crystal, symmetry, functional, result
La2CoAg, P21/m, r2SCAN, shear modulus 15.8 GPa; modulus of elasticity 42.4 GPa; Poisson's ratio ν 0.34; volumetric mass density 7.13 g/cc; inverse volume compressibility 43.4 GPa; elastic anisotropy (universal index) 0.65
YZn2Ga, P63/mmc, r2SCAN, "optical dielectric constant (real part, 633 nm) 4.4; imaginary part of the relative permittivity at 633 nm 44"
Ra2ZnN2, I4/mmm, r2SCAN, Zn–N nearest-neighbor distance 1.82 angstrom; Ra–N nearest-neighbor distance 2.72 angstrom
Ca2ZnN2, I4/mmm, r2SCAN, energy spacing of the two uppermost valence bands 0.00 eV
Tl2PaI4Br2, C2/m, r²SCAN+rVV10, saturation magnetic polarisation Js 0.033 T
Co2ZnGa2, P4/mbm, r2SCAN, cobalt site moment 0.96 Bohr magnetons
Cs2CrF6, Fm-3m, r²SCAN+U, C11 24.4 GPa; C12 15.4 GPa; C44 7.2 GPa
FeAuI4, I-4, r²SCAN+U+rVV10, magnetization M 0.00 μ_B/atom
Rb2Sc2NpTe6, C2/m, r²SCAN+rVV10, magnitude of ms(Np) with SOC 3.11 Bohr magnetons
Ba4In2Te2S5, P4/mbm, HSE06, computed min. direct gap 2.94 eV; computed band gap with SOC 2.75 eV; computed lowest direct bandgap including spin-orbit interaction 2.75 eV
LaRh2Sb2, P4/nmm, r2SCAN, volumetric mass density 8.96 g/cc
LaPtSi, P213, r2SCAN, n(Si 3p) per atom summed over filled states 2.9; centroid of the occupied Si 3p PDOS (EF = 0) -3.22 eV
RbCuZrSe2S, Cmcm, r²SCAN+SOC, spin splitting of the valence band 0.00 meV; k-linear spin-splitting coefficient of the valence band 0.00 eV Å; conduction-band spin splitting Δc 0.00 meV; spin-splitting parameter α of the conduction band 0.00 eV Å
Cs2Li2PaSe4, C2/m, HSE06, computed band gap 2.22 eV
Pb2As3O6Cl, Pnma, r²SCAN+rVV10, electric field gradient Vzz at Cl -1.72 ×10²¹ V/m²; quadrupole asymmetry parameter for chlorine 0.80; absolute value of eQV_zz/h at the chlorine nucleus 3.40 MHz; max. NQR freq. (Cl) 1.87 MHz
RbBe2(BO3)F2, R32, r²SCAN shifted to the HSE06 gap, energy at which direct absorption first reaches 1 per micrometre 8.62 eV; computed E_onset − Eg 0.68 eV; energy at which direct absorption first reaches 10 per micrometre 9.72 eV; α at 589 nm (direct transitions only) 0.00 per μm; ideal PCE at 0.5 μm absorber thickness (direct transitions only) 0.0 %